First-principles data

compound	space group	system	functional	remark	result
ZrVTe4	-	neutral vacancy on the Te sublattice (next to 1 V and 2 Zr) in a sheet, supercell size: 36 atoms	r2SCAN+rVV10	doubtful	work function 5.29 eV
Tl2PbZrS4	C2/c, #15	neutral H in an interstitial position, pure-element reservoirs, 32-atom supercell	GGA-PBEsol	-	defect formation energy 1.47 eV
ordered Cd0.125Zn0.875Te	P3m1, #156	Ga substitutional on Zn (site 5 of 7), 1 of 21 replaced	r2SCAN meta-GGA	doubtful	net spin moment of the cell 0.250 μB; largest spin moment on one atom 0.062 μB
HfNiGe	Pnma	(100) surface, 6.4 Å film	r2SCAN+rVV10	-	density of states within about 0.2 eV of the Fermi level 0.535 states/eV per atom
BaSnBi2	-	(001) surface slab, ≈9-Å-thick layer with the outermost Bi substituted by Sb, indices in the ordered crystal's lattice basis	rMS-RPBEl	-	work function 3.45 eV
Ag3Hg2In3Te2Se6	P1, #1	-	PET-MAD-S 1.6 (machine-learned potential)	-	highest zone-centre vibration of the computed cell 204.9 cm⁻¹; energy of mixing from Ag3Hg2In3Te8 and Ag3Hg2In3Se8 in the P-4 structure 5.641 meV/atom
LaRhAl5	P4/mmm, #123	-	r2SCAN meta-GGA	-	density of states within about 0.4 eV of the Fermi level 0.270 states/eV per atom
CaC6	P63/mmc, #194	La substitutional on Ca, 1 of 8 replaced	HISS+SOC	-	density of states within about 0.4 eV of the Fermi level 0.166 states/eV per atom
Co2Pt	Pnma, #62	-	mBEEF	-	density of states within about 0.4 eV of the Fermi level 0.807 states/eV per atom; spin polarisation near the Fermi level -68.04 %; largest spin moment on one atom 2.066 μB
NaBaGaF6	P312	neutral O interstitial, 27-atom cell	HISS	-	calculated widest gap near the Fermi level 7.983 eV; calculated gap between filled and empty levels 7.983 eV
beta-zirconium monosilicide	Cmcm, #63	Cd substitutional on Zr, with 8.33% cadmium	r2SCAN meta-GGA	-	density of states within about 0.4 eV of the Fermi level 0.369 states/eV per atom
Ti3Mo13	Amm2, #38	neutral vacancy on the Mo sublattice (site 1 of 7), supercell size: 32 atoms	HSE06 hybrid DFT	-	density of states within about 0.4 eV of the Fermi level 0.601 states/eV per atom
Pt2AuAg8(100) surface	C2/m, #12	14.0 Å thick film	GGA-PBEsol	doubtful	density of states within about 0.2 eV of the Fermi level 0.365 states/eV per atom
La2Sb(101) surface	P4/nmm, #129	16.4 Å thick film	r2SCAN meta-GGA	-	mean distance to the nearest neighbour 3.299 Å; distance between the film's outermost nuclei 14.79 Å; shortest distance between two atoms 3.172 Å
LaAuAl3Ga3	P4mm, #99	-	r2SCAN-L	doubtful: it includes the strain energy of another functional's geometry	energy of formation -0.44 eV per atom
Mg2PtSn(11-20) surface	P63/mmc, #194	11.5 Å thick film	DFT-LDA	doubtful: it includes the strain energy of another functional's geometry	surface energy 1.01 J/m²
Y2Ni4CuP3	P-4m2, #115	neutral vacancy on the P sublattice (4-fold site), supercell size: 40 atoms	r2SCAN meta-GGA	-	density of states within about 0.4 eV of the Fermi level 0.564 states/eV per atom
LaZn5Ga7	C2	neutral Zn vacancy (next to 6 Ga and 4 Zn), 26-atom cell, from the pure elements	r2SCAN meta-GGA	-	defect formation energy -0.09 eV
ordered Sn0.5Si2.5N4	F-43m, #216	-	GW (G₀W₀@r2SCAN)	-	calculated band gap 4.93 eV
WInO4	P21/c, #14	S substitutional on O (2-fold site), 1 of 16 replaced	r2SCAN+D3(BJ)-ATM	-	density of states within about 0.4 eV of the Fermi level 0.338 states/eV per atom
Ta5Mo3	Pmm2, #25	-	HSE06 hybrid DFT	-	density of states within about 0.4 eV of the Fermi level 0.730 states/eV per atom
HgMoNi2	P4/mmm, #123	-	HSE06 hybrid DFT	-	volume 13.9 Å³ per atom
ScAlTa2O8	Cmmm	-	GGA-PBEsol	-	volume 11.0 Å³ per atom
Hf3Zr2S9Se	P3m1	Cl substituting for S (site 7 of 9), 1 in 27	rVV10	-	substitution energy -0.06 eV